First-principles data

| Formula | Space group | Method | Result |
|---|---|---|---|
| rhombohedral CaY₃Al₈ intermetallic | R3m, rhombohedral | DFT-r2SCAN | bulk modulus B_0 79 GPa |
| orthorhombic ZnAlON | Pca2₁, orthorhombic | DFT-r2SCAN | m_h* along a 1.3 mₑ; hole effective mass along [001] 1.5 mₑ; m_h* (∥ b) 42 mₑ |